Simulation summary

With r2SCAN+U (U by linear response), we obtain for manganese(III) fluoride (C2/c, #15) (element: Mn) a r2SCAN+U band gap (on-site term only, from r2SCAN linear response) of 1.86 eV. With r2SCAN+U (U by linear response), we obtain for VReCl6 (P-31m) (element: V) a r2SCAN+U band gap (on-site term only, from r2SCAN linear response) of 2.96 eV. Calculations on K2MgCrF6 (P4/mmm) (element: Cr) with r2SCAN+U (U by linear response) yield a r2SCAN+U band gap (on-site term only, from r2SCAN linear response) of 5.15 eV. With r2SCAN+U (U by linear response), we obtain for MnCrCl4 (Fdd2) (element: Cr) a r2SCAN+U band gap (on-site term only, from r2SCAN linear response) of 3.80 eV.